{"compound": "ScCuGe", "space_group": "P-62m", "method": "DFT (r2SCAN)", "phonon energy at 50% accumulation of the 77 K electrical resistivity [meV]": 15}